## trigonal Ca2 Mg1 O3 (space group P-3m1), S_{O} center (next to 3 Ca and 3 Mg), substitution level 1/12
MACE-MPA-0 (machine-learned potential) results
substitutional energy: 3.7 eV

## hexagonal Sc1 Te1 (space group P63/mmc), B_{Te} center (site 2 of 2), substitution level 1/16
hybrid DFT (HSE06) results
remark: doubtful
substitutional energy: 1.9 eV

## tetragonal Bi2 Fe1 O6 (space group P42/mnm), As_{Bi} center, substitution level 1/8
hybrid DFT (HSE06) results
remark: doubtful: it includes the strain energy of another functional's geometry
substitutional energy: -1.1 eV

## orthorhombic La5 O1 Si3 (space group Fmmm), F_{O} center, substitution level 1/4
DFT (PBEsol) results
substitutional energy: 0.3 eV

## orthorhombic Ba1 O3 Ti1 (space group C2221), Pt_{Ti} center (site 1 of 2), substitution level 1/6
hybrid DFT (HSE06) results
remark: doubtful: it includes the strain energy of another functional's geometry
substitutional energy: 8.4 eV

## trigonal Hf3 Se3 Te5 Zr1 (space group P3m1), Bi_{Te} center (site 1 of 5), substitution level 1/20
PET-MAD-S 1.6 (machine-learned potential) results
remark: doubtful: it includes the strain energy of another functional's geometry
substitutional energy: 1.8 eV

## cubic Ir1 Mg1 Sc2 (space group Fm-3m), Mn_{Sc} center, substitution level 1/16
DFT (PBEsol) results
substitutional energy: 1.4 eV

## tetragonal Al3 Ru2 (space group I4/mmm), Cu_{Ru} center, substitution level 1/10
rVV10 results
remark: doubtful: it includes the strain energy of another functional's geometry
substitutional energy: 1.2 eV

## wurtzite InAs, Al_{In} center, substitution level 1/18
DFT (PBEsol) results
substitutional energy: -0.4 eV

## tetragonal ordered In0.5Ga0.5Sn (space group P4/mmm), Zn_{In} center, substitution level 1/8
DFT (LDA) results
remark: doubtful: it includes the strain energy of another functional's geometry
substitutional energy: 1.0 eV

## orthorhombic Mo1 Nb1 S8 Sn2 (space group Pmm2), Ga_{Sn} center (site 2 of 2), substitution level 1/4
rVV10 results
substitutional energy: 0.4 eV

## monoclinic ordered HfS0.5Se1.5 (space group P2/m), As_{S} center, substitution level 1/4
rVV10 results
substitutional energy: 2.6 eV

## triclinic Ca2 Cl2 Ni1 O10 Te4 (space group P-1), Bi_{Te} center (4-fold site), substitution level 1/8
hybrid DFT (HSE06) results
substitutional energy: 1.0 eV

## Sr2CuO3 (space group Immm), Pb substituting for Sr, 1 in 10
DFT (r2SCAN) results
remark: doubtful: it includes the strain energy of another functional's geometry
substitutional energy: 4.0 eV

## hexagonal Ni3In, Au_{Ni} center, substitution level 1/18
DFT (PBEsol) results
substitutional energy: 0.1 eV

## B2 CoGa (space group Pm-3m), Au_{Co} center, substitution level 1/16
DFT (PBEsol) results
substitutional energy: 1.5 eV

## tetragonal Cs3 H5 Pt1 (space group P4/mbm), K_{Cs} center (14-fold site), substitution level 1/12
SCAN+rVV10 results
substitutional energy: 0.4 eV

## anti-ThCr2Si2-type La2BiO2, Hf_{Bi} center, substitution level 1/5
PET-OMat-S (machine-learned potential) results
substitutional energy: 3.0 eV

## orthorhombic ordered ZnS0.625Se0.375 (space group Pmm2), Li_{Zn} center (site 4 of 5), substitution level 1/16
DFT (r2SCAN) results
substitutional energy: 0.5 eV

## CsMnTe2 (space group P-1), Pb substituting for Mn, 1 in 8
PET-OMat-S (machine-learned potential) results
substitutional energy: 0.3 eV

## orthorhombic Al6 Co1 Cu2 Ni3 (space group Amm2), Si_{Al} center (next to 6 Al, 2 Cu and 6 Ni), substitution level 1/12
SevenNet-l3i5 (machine-learned potential) results
remark: doubtful: it relaxed to a cell whose proportions differ from the given one's by over 8%
substitutional energy: 0.6 eV

## tetragonal Ga3 Ir4 Mn1 (space group I4/mmm), Fe_{Mn} center, substitution level 1/4
PET-OMat-S (machine-learned potential) results
substitutional energy: 0.6 eV

## stannite Cu2HgGeS4, As_{Hg} center, substitution level 1/4
GAM results
remark: doubtful: it includes the strain energy of another functional's geometry
substitutional energy: 1.3 eV

## tetragonal Rh1 Ti2 (space group I4/mmm), Si_{Ti} center, substitution level 1/18
r2SCAN+SOC results
remark: doubtful: it includes the strain energy of another functional's geometry
substitutional energy: -0.4 eV

## tetragonal C1 N3 Zr4 (space group P4/mmm), S_{C} center, substitution level 1/4
DFT (LDA) results
remark: doubtful: it includes the strain energy of another functional's geometry
substitutional energy: 0.0 eV

## orthorhombic As2 Ga1 In3 Sb2 (space group Pmm2), Al_{In} center (site 2 of 2), substitution level 1/12
PET-OMat-S (machine-learned potential) results
substitutional energy: -0.2 eV

## tetragonal Al4 Ni2 Ti1 Zn1 (space group I4/mmm), Zr_{Ti} center, substitution level 1/4
r2SCAN+SOC results
remark: doubtful: it includes the strain energy of another functional's geometry
substitutional energy: -0.2 eV

## triclinic Hf2 S5 Ta1 Te1 (space group P1), Se_{S} center (site 2 of 5), substitution level 1/20
PET-OMat-S (machine-learned potential) results
remark: doubtful: it includes the strain energy of another functional's geometry
substitutional energy: 0.4 eV

## α-PbO2-type GeO2 (space group Pbcn), Na substituting for Ge, 1 in 16
DFT (PBEsol) results
substitutional energy: 7.0 eV

## Ag2InGaSe2Te2 (space group C2), Br substituting for Se, 1 in 8
DFT (r2SCAN) results
substitutional energy: 0.7 eV

## InGaZnO4 (space group R3m), Zr substituting for Zn, 1 in 7
DFT (r2SCAN) results
remark: doubtful
substitutional energy: -2.3 eV

## monoclinic Mo2 S7 Sn2 Te1 (space group Cm), N_{S} center (site 4 of 5), substitution level 1/28
optB88-vdW results
remark: doubtful: it includes the strain energy of another functional's geometry
substitutional energy: 1.3 eV